DFT results

Calculations on oxygen on the (0001) face of ruthenium after a 1000-langmuir dose of O2 at 250 K with the mean of r²SCAN and BEEF-vdW yield an adsorption energy of the last O atoms of -1.43 eV and a mean O adsorption energy of -2.29 eV.